Computed values

single Rh atom on freestanding pristine monolayer HfSe2 in the 1T phase, TS for passing through the sheet / r2SCAN+rVV10 / vertical distance from the sheet midplane 0.00 Å / QTAIM charge of Rh -0.35 e / Hirshfeld atomic spin moment, Rh 0.58 μB / spin moment of the whole cell (N↑ − N↓) 1 μB / shortest rhodium–hafnium distance 2.47 Å / shortest rhodium–selenium distance 2.51 Å
Al adatom on free-standing 1H-MoS2 monolayer with a Mo monovacancy, at the site where it adsorbs / r2SCAN+rVV10 (remark: this method missed its lab check) / vertical distance from the sheet midplane 0.00 Å
one Ta atom on a free-standing trigonal-prismatic (1H) MoSe2 monolayer lacking one Se atom in the upper face and the Se atom directly beneath it, TS for passing through the sheet / r2SCAN+rVV10 / vertical distance from the sheet midplane 0.01 Å / QTAIM charge of Ta 1.28 e / Hirshfeld atomic spin moment, Ta 0.18 μB / spin moment of the whole cell (N↑ − N↓) 1 μB / shortest tantalum–selenium distance 2.43 Å / shortest tantalum–molybdenum distance 2.52 Å
Zn single atom + 2 V_S2 (adjacent columns) in free-standing 1H-WS2 monolayer, at the site where it adsorbs / r2SCAN+rVV10 (remark: this method missed its lab check) / vertical distance from the sheet midplane 1.78 Å
Mn (single atom) / free-standing 1L h-BN with one V_B, at the site where it adsorbs / r2SCAN+rVV10 (remark: this method missed its lab check) / vertical distance from the sheet midplane 1.07 Å
single Ca atom on freestanding pristine monolayer HfS2 in the 1T phase, TS for passing through the sheet / r2SCAN+rVV10 / vertical distance from the sheet midplane 0.00 Å / QTAIM charge of Ca 1.33 e / shortest calcium–sulfur distance 2.70 Å / shortest calcium–hafnium distance 2.79 Å / deformation energy, E_def, of the 2D sheet 4.86 eV
one Ru atom on free-standing monolayer h-BN with a four-atom hole (one N and its three neighbours) whose 6 rim atoms are replaced by O, at the transition state for passing through / r2SCAN+rVV10 (remark: the top is a crossing of two electronic states) / vertical distance from the sheet midplane 0.66 Å / QTAIM charge of Ru 0.18 e / Hirshfeld atomic spin moment, Ru 3.46 μB / spin moment of the whole cell (N↑ − N↓) 4 μB / shortest ruthenium–oxygen distance 2.64 Å / shortest ruthenium–boron distance 3.01 Å
lone sodium adatom on suspended monolayer 1H-WSe2 with one W vacancy and its entire first Se coordination shell of six atoms also vacant, at the site where it adsorbs / r2SCAN+rVV10 (remark: this method missed its lab check) / vertical distance from the sheet midplane 1.53 Å
Cu adatom on free-standing 1H-TaS2 monolayer with a Ta monovacancy, most stable binding configuration / rev-vdW-DF2 / vertical distance from the sheet midplane 0.26 Å / QTAIM charge of Cu 0.53 e / Hirshfeld atomic spin moment, Cu 0.00 μB / spin moment of the whole cell (N↑ − N↓) 0 μB / shortest copper–sulfur distance 2.30 Å / shortest copper–tantalum distance 3.02 Å
single Mn atom on freestanding 1T-PtSe2 monolayer with two Se vacancies at nearest sites on opposite faces, TS for passing through the sheet / r2SCAN+rVV10 / vertical distance from the sheet midplane 0.23 Å / QTAIM charge of Mn 1.11 e / Hirshfeld atomic spin moment, Mn 3.95 μB / spin moment of the whole cell (N↑ − N↓) 3 μB / shortest manganese–selenium distance 2.39 Å / shortest manganese–platinum distance 2.48 Å
single Ni adatom on a free-standing pristine 1H-NbS2 monolayer, TS for passing through the sheet / rev-vdW-DF2 / vertical distance from the sheet midplane 0.21 Å / QTAIM charge of Ni 0.11 e / Hirshfeld atomic spin moment, Ni 0.00 μB / spin moment of the whole cell (N↑ − N↓) 0 μB / shortest nickel–sulfur distance 2.16 Å / shortest nickel–niobium distance 2.46 Å
single Pd atom on freestanding pristine monolayer TiS2 in the 1T phase, at the site where it adsorbs / r2SCAN+rVV10 (remark: this method missed its lab check) / vertical distance from the sheet midplane 2.07 Å
one Cr adatom on free-standing monolayer 1H-MoS2 with a 21.8° pentagon/heptagon tilt grain boundary (S-S bonded), TS for passing through the sheet / r2SCAN+rVV10 / vertical distance from the sheet midplane 0.80 Å / QTAIM charge of Cr 1.08 e / Hirshfeld atomic spin moment, Cr 2.77 μB / spin moment of the whole cell (N↑ − N↓) 0 μB / shortest chromium–sulfur distance 2.21 Å / shortest chromium–molybdenum distance 2.62 Å
single Ti adatom on a free-standing pristine 1H-WSe2 monolayer, most stable binding configuration / r2SCAN+rVV10 (remark: a lower state that displaces an atom of the sheet isn't counted) / vertical distance from the sheet midplane 0.00 Å / QTAIM charge of Ti 1.39 e / Hirshfeld atomic spin moment, Ti 0.00 μB / spin moment of the whole cell (N↑ − N↓) 0 μB / shortest titanium–selenium distance 2.39 Å / shortest titanium–tungsten distance 2.40 Å
one Na atom on an ideal, vacancy-free GaSe ML membrane (freestanding), at the site where it adsorbs / r2SCAN+rVV10 (remark: this method missed its lab check) / vertical distance from the sheet midplane 4.38 Å
single Mg adatom on free-standing monolayer h-BN with an H-terminated six-atom ring vacancy (6 rim atoms, one H each), at the site where it adsorbs / r2SCAN+rVV10 (remark: this method missed its lab check) / vertical distance from the sheet midplane 2.99 Å
Zn adatom on free-standing single-layer 1H-MoS2 containing three empty S columns about one ring, TS for passing through the sheet / r2SCAN+rVV10 / vertical distance from the sheet midplane 0.00 Å / QTAIM charge of Zn -0.17 e / Hirshfeld atomic spin moment, Zn 0.04 μB / spin moment of the whole cell (N↑ − N↓) 0 μB / shortest zinc–molybdenum distance 2.32 Å / deformation energy, E_def, of the 2D sheet 1.35 eV
one Co atom on free-standing pristine graphene, at 2% biaxial tension, at the site where it adsorbs / r2SCAN+rVV10 (remark: this method missed its lab check) / vertical distance from the sheet midplane 1.72 Å
In single atom + 2 V_S2 (adjacent columns) in free-standing 1H-MoS2 monolayer, TS for passing through the sheet / r2SCAN+rVV10 / vertical distance from the sheet midplane 0.00 Å / QTAIM charge of In 0.56 e / Hirshfeld atomic spin moment, In 0.07 μB / spin moment of the whole cell (N↑ − N↓) 1 μB / shortest indium–molybdenum distance 2.43 Å / deformation energy, E_def, of the 2D sheet 2.46 eV
single Nb atom on freestanding pristine monolayer TiS2 in the 1T phase, at the site where it adsorbs / r2SCAN+rVV10 (remark: this method missed its lab check) / vertical distance from the sheet midplane 2.29 Å
one Ga atom on a free-standing trigonal-prismatic (1H) MoS2 monolayer lacking one S atom in the upper face and the S atom directly beneath it, TS for passing through the sheet / r2SCAN+rVV10 / vertical distance from the sheet midplane 1.12 Å / QTAIM charge of Ga 0.16 e / Hirshfeld atomic spin moment, Ga 0.01 μB / spin moment of the whole cell (N↑ − N↓) 1 μB / shortest gallium–molybdenum distance 2.43 Å / deformation energy, E_def, of the 2D sheet 4.31 eV
single Ir adatom on free-standing graphene containing a reconstructed V2(555-777) divacancy, at the site where it adsorbs / r2SCAN+rVV10 (remark: this method missed its lab check) / vertical distance from the sheet midplane 1.76 Å
single Ru atom on freestanding pristine monolayer TiS2 in the 1T phase, at the site where it adsorbs / r2SCAN+rVV10 (remark: this method missed its lab check) / vertical distance from the sheet midplane 2.04 Å
Ga adatom on free-standing graphene with a divacancy having 4 edge C atoms substituted by N, at the site where it adsorbs / r2SCAN+rVV10 (remark: this method missed its lab check) / vertical distance from the sheet midplane 0.01 Å